## In2Al5AsSb6 [Cm]
PBEsol results
hole effective mass m$_h$* harmonically averaged over directions: 0.134 m0